First-principles data

HSE06 gives HgGa4As4Se [R3m, #160] (+3.6% uniaxial strain along [1-100], other dimensions held) a calculated band gap of 0.67 eV.
B3PW91 predicts that KCaSbCl6 [P312, #149] has a calculated band gap of 4.86 eV.